Calculated properties

At the LDA level, the (010) facet of marcasite-type RuSb2 (6.7 Å thick film) shows a work function of 4.8 eV.